Formula & Space group & Functional & S-wave velocity of the polycrystalline material [km s⁻¹] & Elastic-constant Debye temperature T$_D$ [K] \\
\hline
Ta$_2$NbWGe$_2$Si$_6$ & I4mm, #107 & DFT-PBEsol & 4.170 & 560.4 \\
Cd$_2$Zn$_3$S$_4$Se & Imm2, #44 & DFT-PBEsol & 2.288 & 273.3 \\
Cr$_5$MoSi$_2$ & P$\bar{4}$m2, #115 & MACE-MPA-0 (machine-learned potential) & 4.310 & 624.8 \\
RbNa2Ce3S6 & C2/m & PET-OMat-S (machine-learned potential) & 2.355 & 258.9 \\
CsVOBrCl3 & P1 & DFT-PBEsol & 1.091 & 119.3 \\
Cu$_4$Ag$_4$Ge & I4/mmm, #139 & DFT-PBEsol & 1.736 & 240.4 \\
Gd3InO & P-4m2 & DFT-r2SCAN & 2.257 & 264.4 \\
ordered NbSe$_{0.25}$S$_{0.75}$ & P$\bar{6}$m2, #187 & DFT-PBEsol & 3.721 & 491.9 \\